Computed values

CrCo4 intermetallic (space group I4/m, No. 87), (110) facet, slab thickness = 7.7 Å by r2SCAN (remark: doubtful) => surface energy σ 3.0 J/m^2
potassium copper iridium hydride (K2CuIrH6) (space group P-3m1, No. 164), (11-20) facet, slab thickness = 8.4 Å by r²SCAN+D3(BJ) => surface energy σ 0.5 J/m^2